First-principles data

calcium tantalum nitride (CaTaN2) (R-3m, rhombohedral); r²SCAN; volume per atom: 12.0 A^3/atom
Fe-Ni-Cu compound FeNi6Cu (P4/mmm, tetragonal); r²SCAN; plasma frequency ωp: 6.12 eV; vF,rms: 4.58 ×10⁵ m/s; λ × ρ0: 8.12 ×10⁻¹⁶ Ω m²; smallest intraband plasma frequency: 6.09 eV; Drude plasma energy (maximum over directions): 6.13 eV; resistivity scaling figure of merit ρλ for the best axis: 7.83 ×10⁻¹⁶ Ω m²